At the transition-state theory on RPBE//r2SCAN+rVV10 level, the reaction PH3(g) → PH2* + H* (dissociative adsorption) at the two atoms of one dimer (bare Si and bare Si) on clean Si(001)-(2×1) under +3.0% biaxial strain (2.51 nm² surface cell) (remark: r2SCAN+rVV10 missed its lab check on barriers) shows a log10 of the reaction rate per free site in s⁻¹ from the gas at 1 Torr and 800 °C of 2.8, a log10 of the reaction rate per free site in s⁻¹ from the gas at 1 Torr and 1000 °C of 2.8, a log10 of the surface reaction rate constant in s⁻¹, starting from the adsorbed state, at 400 °C of 8.6, a log10 of the surface reaction rate constant in s⁻¹, starting from the adsorbed state, at 600 °C of 9.5, a log10 of the surface reaction rate constant in s⁻¹, starting from the adsorbed state, at 800 °C of 10.1 and a log10 of the surface reaction rate constant in s⁻¹, starting from the adsorbed state, at 1000 °C of 10.5.